Formula  Space group  Case  Theory  Mean distance from C to 2 Mo neighbours (for the defect's C) [Å]
molybdenite (molybdenum disulfide)  P6_3/mmc, #194  substitutional C on the S site complexed with substitutional Ti on the Mo site, 2H polytype, lattice fixed to experiment, defect charge -1, point group Cs  DFT-PBEsol  2.011